Calculated properties

SOGGA predicts that monoclinic ordered Hf<sub>2.5</sub>Zr<sub>3.5</sub>FeNi in C2 (remark: doubtful: it includes the strain energy of another functional's geometry) has an energy of mixing from Hf6FeNi and Zr6FeNi in the I4/mmm structure of 15.04 meV/atom.